compound, symmetry, system, observed, functional, remark, result
CoIrMnGe, "F-43m, no. 216", pressurized to 12 GPa, -, r2SCAN meta-GGA, -, lattice parameter a 5.827 angstrom; ρ_calc 12.71 g/cc; mean nearest-neighbor separation 2.523 angstrom
AuNi2Pt3, "P4/mmm, no. 123", -, -, HSE06 hybrid DFT, -, electronic density of states near the Fermi level (within about 0.2 eV) 0.358 states/eV per atom; spin polarisation near the Fermi level -26.97 %; maximum local spin moment 1.331 μB
SnMnRb2S4, "I-42m, no. 121", -, -, HSE06 hybrid DFT, -, volume per atom 27.6 Å³/atom
AuSrAs, "P-6m2, no. 187", -, -, r2SCAN meta-GGA, -, formation energy -1.06 eV/atom
Al2B3N5, "Imm2, no. 44", "biaxial ε_∥ = +1%, (001) plane", -, TM, -, calculated energy gap 3.13 eV
InAl4N5, I-4m2, -, -, DFT (PBEsol), -, incompressibility 186 GPa
Sc3Sb, "Pm-3n, no. 223", -, -, r2SCAN meta-GGA, -, frequency of the lowest Γ-point optical mode (negative values denote imaginary frequencies) 90.79 cm-1
Fe2NbZr, "P4/mmm, no. 123", -, -, PET-OMat-S (machine-learned potential), -, formation energy -0.12 eV/atom
CuIn, "P63/mmc, no. 194", pressurized to 20 GPa, -, AM05, -, electronic density of states near the Fermi level (within about 0.2 eV) 0.394 states/eV per atom; average electron speed at the Fermi level 10.97 10⁵ m/s
AlGaInBAs4, "I-4, no. 82", in the unit cell of InGaAlBP4, -, r2SCAN meta-GGA, doubtful, total (electronic + ionic) dielectric constant 11.7
CSe, "Pnma, no. 62", pressurized to 0.5 GPa, -, rVV10, -, calculated energy gap 1.78 eV
Ba2Mg3CdGe4, C222, -, -, DFT (PBEsol), -, volume per atom 24.1 Å³/atom
ordered Cd0.75Hg0.25S0.5Se0.5, "P3m1, no. 156", -, -, HSE06 hybrid DFT, -, calculated energy gap 0.98 eV
Hf2SnSb3, P-4m2, -, -, HSE06 hybrid DFT, -, formation energy -0.46 eV/atom
NiAs-type ScTe, -, -, -, HSE06 hybrid DFT, -, electronic density of states near the Fermi level (within about 0.2 eV) 0.457 states/eV per atom; average electron speed at the Fermi level 5.171 10⁵ m/s
HgMg3Te4, Amm2, "+2% uniaxial strain along [001], other dimensions held", -, CAM-B3LYP, -, calculated energy gap 4.20 eV
In4Sr3O9, "R32, no. 155", -, -, DFT (PBEsol), -, incompressibility 123 GPa
ordered AlAs0.8Sb0.2, "I-4m2, no. 119", "ε_[001] = +0.5%, uniaxial", -, DD-RSH-CAM, -, calculated energy gap 1.84 eV
Zn2MgAs2, "P-3m1, no. 164", -, -, HSE06 hybrid DFT, -, calculated energy gap 0.68 eV
NbScO4, "C2/c, no. 15", -, -, DFT (PBEsol), -, electron effective mass 1.40 m_e
monoclinic TaBiBa2O6, -, "ε_[001] = -1%, uniaxial", -, DFT (PBEsol), -, total (electronic + ionic) dielectric constant 76.5
NiCo2Fe3, "P2/m, no. 10", -, -, HSE03, doubtful: the cell isn't fully relaxed, volume per atom 12.0 Å³/atom
Cu2LuLaO2Se2, "P4mm, no. 99", "ε_[100] = -2.4%, uniaxial", -, DFT (PBEsol), -, strain energy 4.322 meV/atom; uniaxial stress σ (positive in tension) -3.505 GPa
hexagonal WC, "P-6m2, no. 187", "biaxial ε_∥ = -1.5%, (11-20) plane", "unstrained WC (P-6m2): band gap 0 eV (a metal, no gap)", HSE06 hybrid DFT, -, calculated energy gap 0.00 eV